{"formula": "AlSc3O6", "sg": "R-3", "case": "holes in the valence band", "xc": "r2SCAN+SOC", "highest power factor normalised by the relaxation time at room temperature [×10¹⁰ W/(m K² s)]": 21, "highest power factor normalised by the relaxation time at 600 K [×10¹⁰ W/(m K² s)]": 27, "highest power factor normalised by the relaxation time at 900 K [×10¹⁰ W/(m K² s)]": 29}